Calculated properties

Compound  Symmetry  Functional  Volume per atom [Å^3/atom]
Li2MgBi  No. 225  r2SCAN meta-GGA  20.8